When Zr₅Sc₄ in #139 is calculated with PET-OMAD-S (machine-learned potential) (remark: without LO-TO splitting), the highest zone-center phonon is 191 cm⁻¹.
We ran DFT-HSE06 on the (11-20) surface of CsRbCd2P2 in P-3m1 (6.6 Å film) and found that its calculated smallest direct gap is 1.322 eV.
We ran HSEsol on the (100) NiRh surface in #141 (film thickness 5.4 Å) and found that its density of states within about 0.2 eV of the Fermi level is 0.340 states/eV per atom, its spin polarisation near the Fermi level is -44.30 % and its largest spin moment on one atom is 1.188 μB.
We ran DFT-HSE06 on the (001) NbNiO₄ surface in #12 (film thickness 12.2 Å) and found that its density of states within about 0.2 eV of the Fermi level is 0.046 states/eV per atom, its spin polarisation near the Fermi level is 100 % and its largest spin moment on one atom is 1.342 μB.
We ran DFT-PBEsol on PtZrSi in #62 and found that its calculated band gap is 0.00 eV.
When the (100) InPS₂Se₂ surface in #5 (film thickness 5.9 Å) is calculated with HSE12s, the electron affinity is 4.38 eV.
We ran DFT-r2SCAN on In₄MnMgS₈ in #160 and found that its largest spin moment on one atom is 4.371 μB.
When PdNiGe₂ in #31 is calculated with DFT (LDA) (remark: doubtful: it includes the strain energy of another functional's geometry), the energy of mixing from NiGe and PdGe in the Pnma structure is 51.53 meV/atom.
When Ni₂Sc₂Si in #71 is calculated with PET-OMat-S (machine-learned potential), the shear modulus (Hill average) is 44.74 GPa, the Young's modulus (Hill average) is 119.1 GPa, the Poisson's ratio (Hill average) is 0.332, the longitudinal speed of sound in a polycrystal is 5.934 km/s, the transverse speed of sound in a polycrystal is 2.979 km/s and the elastic Debye temperature is 398.9 K.
When BiAsSe3 in R3m is calculated with vdW-DF-C09, the lowest optical phonon at the zone centre (negative if imaginary) is 53.34 cm⁻¹.
When neutral Y_La (site 3 of 5) in ScY₃La₁₂ in #123 (vs. pure elements, 32 atoms/cell) is calculated with DFT (LDA) (remark: doubtful: it includes the strain energy of another functional's geometry), the formation energy is 0.14 eV.
We ran MS-B86bl on a neutral Ti-on-Al antisite (site 1 of 3) in Sc4TiAl3 in P4/mmm (32-atom cell, from the pure elements) (remark: doubtful: it includes the strain energy of another functional's geometry) and found that its formation energy is 1.88 eV.
We ran rVV10 on neutral Sn_Nb in Sn₂NbS₆ in #148 (calculated in a cell of 36 atoms) and found that its density of states within about 0.4 eV of the Fermi level is 0.283 states/eV per atom.
We ran HISS on the (11-20) surface of Hf4Sb2AsP in P-3m1 (7.6 Å film) and found that its calculated band gap is 0.00 eV.
We ran PBEsol+SOC on FeCrNb₄B₄ in #83 and found that its calculated band gap is 0.00 eV.
When the (101) surface of Ta4Mo in I4/mmm (9.5 Å film) is calculated with DFT-r2SCAN, the density of states within about 0.2 eV of the Fermi level is 0.986 states/eV per atom.
When a neutral Ni vacancy in Ni2CuSb in Fm-3m (32-atom cell) is calculated with DFT-r2SCAN, the mean outward shift of the defect site's first shell of neighbours is -0.054 Å and the largest shift of a host atom is 0.058 Å.
We ran DFT-HSE06 on neutral Oᵢ in rubidium hexatitanate in #12 (calculated in a cell of 42 atoms) and found that its calculated widest gap near the Fermi level is 4.371 eV and its calculated gap between filled and empty levels is 4.371 eV.
When MnCa₂SbO₆ in #12 is calculated with HISS (remark: not the ground state), the calculated widest gap near the Fermi level is 3.483 eV, the calculated gap between filled and empty levels is 3.483 eV and the largest spin moment on one atom is 3.510 μB.
When neutral V_As (next to 3 Al and 1 In) in AlGaInAs₃ in #156 (calculated in a cell of 24 atoms) is calculated with DFT-HSE06 (remark: doubtful), the net spin moment of the cell is 0.500 μB and the largest spin moment on one atom is 0.033 μB.
We ran DFT-r2SCAN on In_Al in A15 AlV₃ (In doping level: 12.5%) and found that its density of states within about 0.4 eV of the Fermi level is 1.366 states/eV per atom.
When the (110) Cu₂MnRb₂Te₄ surface in #12 (film thickness 7.6 Å) is calculated with DFT-PBEsol, the density of states within about 0.2 eV of the Fermi level is 0.251 states/eV per atom, the spin polarisation near the Fermi level is 65.97 % and the largest spin moment on one atom is 3.167 μB.
We ran DFT-HSE06 on Ta_Nb (site 1 of 2) in WNb₂ZrN₄ in #156 (1 out of 8) and found that its substitution energy is 0.06 eV.
We ran DFT (LDA) on RhCo in P3m1 and found that its density of states within about 0.4 eV of the Fermi level is 1.363 states/eV per atom, its spin polarisation near the Fermi level is -10.46 % and its largest spin moment on one atom is 1.766 μB.